formula, system, theory, remark, quadrupole coupling C_Q of ¹⁷O [MHz], field-gradient asymmetry η
a-InGaZnO4, "O atom (bonded to 2 Ga and 1 Zn; 2.92 Å from the defect) at an O vacancy (charge +2; the missing O was bonded to 1 In, 1 Ga and 2 Zn; nearest metals Zn at 2.2 Å, Zn at 2.4 Å, Ga at 2.5 Å, In at 2.6 Å and Ga at 3.5 Å)", r²SCAN, such values missed their lab check; a learned potential made the glass, 5.73, 0.55